Formula; Space group; System; Method; Calculated bandgap [eV]
orthorhombic C2 N2 O2 Se1; No. 62; at 1 GPa; PBE0-1/3; 4.50
tetragonal Ag1 Gd1 O1 Se1; No. 129; -; r²SCANh; 2.13